First-principles data

## rutile titanium dioxide, vacant O site (VO), total spin moment of 0 μB in the +2 charge state and 1 μB in the +1 charge state
DFT-HSE06 results
remark: depends on the cell's size
offset ΔQ of the potential energy curve minima for charge states +2 and +1: 1.84 amu^½ Å
largest single-atom relaxation between charge states +2 and +1: 0.13 Å

## wurtzite beryllium oxide, F-for-O substitution (FO), net magnetization 1 μB (q = -2), 0 μB (q = -3), metastable geometry for q = -3
HISS results
remark: one charge is never the lowest (negative U)
offset ΔQ of the potential energy curve minima for charge states -2 and -3: 2.86 amu^½ Å
largest single-atom relaxation between charge states -2 and -3: 0.47 Å

## β-gallium(III) oxide [C2/m, monoclinic], O–H defect pair (O_{i}–H_{i}), net magnetization 1 μB (q = 0), 0 μB (q = -1), metastable geometry for q = 0
HISS results
remark: one charge is never the lowest (negative U)
offset ΔQ of the potential energy curve minima for charge states 0 and -1: 5.22 amu^½ Å
largest single-atom relaxation between charge states 0 and -1: 0.56 Å

## bixbyite In2O3 [Ia-3], Mg on In's site next to a vacancy of O, on the In site with 6 O neighbours at a mean 2.19 Å, net spin 1 μB at charge +2 and 0 μB at charge +1, in a metastable form at charge +1
DFT-HSE06 results
offset ΔQ of the potential energy curve minima for charge states +2 and +1: 2.80 amu^½ Å
largest single-atom relaxation between charge states +2 and +1: 0.32 Å

## O_i near the Al2SiO5/GaN(0001) interface, 3.1 Å into the amorphous Al2SiO5 from interface 2, the N face, (000-1), of GaN against Al2SiO5, bonded to 1 Al + 1 O at charge +1, bonded to 1 Al + 1 Si at charge -2
DFT-HSE06 results
remark: one site in one model; a metastable level; the defect moves or rebonds away from this site; this method missed its lab check; includes rebonding
total mass-weighted displacement, 0/-1: 19.0 amu^½ Å

## near-interfacial oxygen vacancy in the SiO2/GaN(1-100) system, distance to interface 1 = 2.3 Å, in a-SiO2, Si coordination number 2
DFT-HSE06 results
remark: one site in one model; this method missed its lab check; includes rebonding
total mass-weighted displacement, +2/0: 11.2 amu^½ Å

## alpha-aluminum oxide, Pt-for-Al substitution (PtAl), total spin moment of 1 μB in the 0 charge state and 2 μB in the -1 charge state
DFT-r2SCAN results
offset ΔQ of the potential energy curve minima for charge states 0 and -1: 2.25 amu^½ Å
largest single-atom relaxation between charge states 0 and -1: 0.14 Å

## zinc-blende gallium arsenide [F-43m, cubic], vacancy–Te defect pair (VAs–TeAs), total spin moment of 0 μB in the +2 charge state and 1 μB in the +1 charge state
HISS results
remark: one charge is never the lowest (negative U)
offset ΔQ of the potential energy curve minima for charge states +2 and +1: 5.33 amu^½ Å
largest single-atom relaxation between charge states +2 and +1: 0.57 Å

## HfZrO4 (HZO) [Pc, monoclinic], Ta-for-Hf substitution (TaHf), total spin moment of 0 μB in the -3 charge state and 1 μB in the -4 charge state
DD-r2SCAN results
offset ΔQ of the potential energy curve minima for charge states -3 and -4: 7.48 amu^½ Å
largest single-atom relaxation between charge states -3 and -4: 0.41 Å

## diamond (carbon), B in an interstitial position (B_{i}), net magnetization 0 μB (q = +1), 1 μB (q = 0), metastable geometry for q = +1
DFT-r2SCAN results
offset ΔQ of the potential energy curve minima for charge states +1 and 0: 0.36 amu^½ Å
largest single-atom relaxation between charge states +1 and 0: 0.04 Å

## monoclinic HfO2 [P21/c], Ti on Hf's site next to a vacancy of O, on the O site with 3 Hf neighbours at a mean 2.08 Å, net spin 1 μB at charge +1 and 2 μB at charge 0
DD-r2SCAN results
offset ΔQ of the potential energy curve minima for charge states +1 and 0: 2.80 amu^½ Å
largest single-atom relaxation between charge states +1 and 0: 0.20 Å

## zinc-blende gallium phosphide, Ir-for-Ga substitution (IrGa), total spin moment of 0 μB in the +2 charge state and 1 μB in the +1 charge state
DFT-HSE06 results
offset ΔQ of the potential energy curve minima for charge states +2 and +1: 2.16 amu^½ Å
largest single-atom relaxation between charge states +2 and +1: 0.12 Å

## monoclinic ZrO2 [P21/c], Au on Zr's site, net spin 1 μB at charge -2 and 0 μB at charge -3, in a metastable form at charge -2
DFT-HSE06 results
remark: it has rearranged away from the named sites
offset ΔQ of the potential energy curve minima for charge states -2 and -3: 16.84 amu^½ Å
largest single-atom relaxation between charge states -2 and -3: 1.13 Å

## a regular Ge-Si bond near the interface of SiO2 on Ge(001), 0.2 Å into the amorphous SiO2 from interface 2, at a site bonded to 2 Ge + 1 O + 1 Si
DFT-HSE06 results
remark: one site in one model; one charge is only metastable; includes a wider rearrangement of the stack; the defect moves or rebonds away from this site; a lower state of another sort isn't counted; not converged with the cell's size; this method missed its lab check; includes rebonding
total mass-weighted displacement, +2/0: 21.9 amu^½ Å

## alpha-quartz silica, H–vacancy defect pair (H_{i}–Va_{O}), total spin moment of 0 μB in the +1 charge state and 1 μB in the 0 charge state
DFT-HSE06 results
remark: one charge is never the lowest (negative U)
offset ΔQ of the potential energy curve minima for charge states +1 and 0: 9.31 amu^½ Å
largest single-atom relaxation between charge states +1 and 0: 0.82 Å

## tetragonal STO, Os-for-Ti substitution (OsTi), total spin moment of 2 μB in the 0 charge state and 1 μB in the -1 charge state
HISS results
remark: depends on the cell's size; may include a distortion of the host itself
offset ΔQ of the potential energy curve minima for charge states 0 and -1: 1.74 amu^½ Å
largest single-atom relaxation between charge states 0 and -1: 0.08 Å

## InGaZnO4 (IGZO) [P2/m, monoclinic], vacancy–Zn defect pair (VGa–ZnGa), ordered cations, spin moment of 4 μB in the +2 charge state and 3 μB in the +1 charge state
DFT-r2SCAN results
remark: the same atoms are lower as another defect; one charge would lose its carrier to a band; depends on the cell's size
offset ΔQ of the potential energy curve minima for charge states +2 and +1: 2.37 amu^½ Å
largest single-atom relaxation between charge states +2 and +1: 0.38 Å

## V_O near the interfaces of a Hf0.5Zr0.5O2/SiO2 bilayer on Si(001), 2.7 Å into the amorphous SiO2 from interface 2, the first interface of SiO2 with Hf0.5Zr0.5O2, at a site bonded to 2 Si
DFT-HSE06 results
remark: one site in one model; not converged with the cell's size; this method missed its lab check; includes rebonding
total mass-weighted displacement, +2/0: 14.9 amu^½ Å

## W vacancy near the interface of amorphous Al2O3 on monolayer WSe2, z = 3.2 Å into the ML WSe2 from interface 2, site with 6 Se nearest neighbours
HSE06+D3(BJ) results
remark: one site in one model; includes a wider rearrangement of the stack; the carrier is trapped on other atoms nearby; not converged with the cell's size; a broken-symmetry spin state; this method missed its lab check; includes rebonding
total mass-weighted displacement, -1/-3: 8.5 amu^½ Å

## α-gallium nitride, F–P defect pair (F_{i}–P_{N}), total spin moment of 0 μB in the +1 charge state and 1 μB in the 0 charge state
DFT-HSE06 results
remark: one charge is never the lowest (negative U)
offset ΔQ of the potential energy curve minima for charge states +1 and 0: 6.05 amu^½ Å
largest single-atom relaxation between charge states +1 and 0: 0.82 Å

## wurtzite AlN [P63mc], Ti on Al's site next to interstitial H, net spin 0 μB at charge 0 and 1 μB at charge -1
DD-r2SCAN results
offset ΔQ of the potential energy curve minima for charge states 0 and -1: 0.89 amu^½ Å
largest single-atom relaxation between charge states 0 and -1: 0.09 Å

## zinc-blende SiGe [F-43m, cubic], vacancy–Sb defect pair (VSi–SbSi), atomically ordered alloy, net magnetization 2 μB/cell (q = -1), 1 μB/cell (q = -2)
DD-r2SCAN results
remark: the same atoms are lower as another defect; the spin is unsure; it has rearranged away from the named sites
offset ΔQ of the potential energy curve minima for charge states -1 and -2: 13.99 amu^½ Å
largest single-atom relaxation between charge states -1 and -2: 1.48 Å

## cubic Y2O3 [Ia-3], Cu on Y's site, on the Y site with 6 O neighbours at a mean 2.28 Å, net spin 1 μB at charge +1 and 2 μB at charge 0, in a metastable form at charge 0
DFT-r2SCAN results
offset ΔQ of the potential energy curve minima for charge states +1 and 0: 6.87 amu^½ Å
largest single-atom relaxation between charge states +1 and 0: 0.66 Å

## zinc-blende gallium antimonide [F-43m, cubic], Cr-for-Ga substitution (CrGa), total spin moment of 3 μB in the 0 charge state and 4 μB in the -1 charge state
DFT-HSE06 results
remark: may be a broken-symmetry spin state
offset ΔQ of the potential energy curve minima for charge states 0 and -1: 3.58 amu^½ Å
largest single-atom relaxation between charge states 0 and -1: 0.13 Å